DFT results

At the PW91 level, BaPbTi2O6 in Pmm2 (+3% shear strain between [001] and [010]) (remark: doubtful) shows a CBM effective mass of 0.71 m_0.

At the PBE+D3(BJ) level, InGaSeTe in Cm (-1.5% biaxial strain in the (100) plane) shows a cell volume per atom of 29 Å³ per atom.

At the PBEsol level, Ta₂Al₃C₄ in P6₃/mmc (under biaxial strain of -1% in the (11-20) plane) shows an electronic DOS in a window of about ±0.4 eV centered on the Fermi energy of 0.138 states/eV per atom, an energy relative to the unstrained structure of 3.060 meV atom⁻¹ and a mean in-plane stress (negative in compression) of -4.276 GPa.

At the HSE06@PBE level, a nanosheet of ordered Mg₀.₅Cd₀.₅Cl₂ (in-plane uniaxial ε = +1%, ⊥ shortest lattice translation) shows a VBM depth below vacuum of 8.9 eV.